Pnma Ni2Ge(101)/P-3m1 BaMg2P2(0001) by r2SCAN+rVV10 (remark: this method failed a lab check: work of separation) => ideal work of separation 1.50 J m⁻²